Crystal  Symmetry  Case  Method  DOS within ~0.2 eV of E_F [states/eV per atom]
Ni2Ge  P63/mmc  -0.5% biaxial strain in the (11-20) plane  vdW-DF3-opt1  0.602